DFT results

Calculations on Y₂RhPt (Amm2, #38) with r²SCAN yield an unscreened Drude plasma frequency ħω_p of 4.20 eV, a minimum unscreened plasma energy over polarizations of 3.51 eV, a lowest plasmon frequency of 10.25 eV, a solar absorptance at zero transmittance of 43 %, a daylight transmittance of a 10 nm film of 21 % and an energy width ΔE of the hyperbolic window of 0.00 eV.

With r²SCAN, we obtain for Sr₂AgIn₅ (Cmcm, #63) an unscreened Drude plasma frequency ħω_p of 3.27 eV, a minimum unscreened plasma energy over polarizations of 2.50 eV, a lowest plasmon frequency of 10.56 eV, a quasi-static Q_LSPR (−ε_1/ε_2) at 633 nm of 0.23, a solar absorptance at zero transmittance of 37 % and a daylight transmittance of a 10 nm film of 19 %.

Calculations on NiPdAuSn (F4̄3m, #216) with r²SCAN yield an unscreened Drude plasma frequency ħω_p of 7.19 eV, a lowest plasmon frequency of 12.35 eV, a quasi-static Q_LSPR (−ε_1/ε_2) at 633 nm of 0.08, a solar absorptance at zero transmittance of 36 %, a daylight transmittance of a 10 nm film of 33 % and an avg. Im ε_inter for λ from 800 to 2500 nm of 6.9.

Calculations on La₄CoAu₂ (C2/m, #12) with r²SCAN yield an unscreened Drude plasma frequency ħω_p of 2.73 eV, a minimum unscreened plasma energy over polarizations of 2.27 eV, a lowest plasmon frequency of 11.24 eV, a quasi-static Q_LSPR (−ε_1/ε_2) at 633 nm of 0.34, a solar absorptance at zero transmittance of 39 % and a daylight transmittance of a 10 nm film of 29 %.